According to PET-OMat-S (machine-learned potential), VWFe4 (F-43m) (remark: without LO-TO splitting) has a maximum zone-center phonon frequency (no LO-TO splitting) of 390 1/cm. At the DFT (PBEsol) level, LuNi2 (Fd-3m) (on the lattice of ScNi2) (remark: without LO-TO splitting) shows a maximum zone-center phonon frequency (no LO-TO splitting) of 347 1/cm. At the DFT (PBEsol) level, Cu3Bi (I4/mmm) (remark: without LO-TO splitting) shows a maximum zone-center phonon frequency (no LO-TO splitting) of 161 1/cm. At the DFT (PBEsol) level, Ba3CaS4 (P4/mmm) (remark: without LO-TO splitting) shows a maximum zone-center phonon frequency (no LO-TO splitting) of 281 1/cm. At the DFT (PBEsol) level, Sr2Co3Ag4 (Fmmm) (remark: not the ground state; without LO-TO splitting) shows a maximum zone-center phonon frequency (no LO-TO splitting) of 197 1/cm. At the DFT (PBEsol) level, Ta5WCo6 (Immm) (remark: without LO-TO splitting) shows a maximum zone-center phonon frequency (no LO-TO splitting) of 277 1/cm. At the DFT (PBEsol) level, W2Ru5Cu (Amm2) (remark: without LO-TO splitting) shows a maximum zone-center phonon frequency (no LO-TO splitting) of 260 1/cm. At the MACE-MPA-0 (machine-learned potential) level, Ti2CoPd2Si4 (P-3m1) (remark: without LO-TO splitting) shows a maximum zone-center phonon frequency (no LO-TO splitting) of 298 1/cm.